According to PET-OMAD-S+D3(BJ) (machine-learned potential), ordered Al0.5Ga0.5N [R-3m] has a relative energy vs. P-3m1 ordering of 5.416 meV per atom.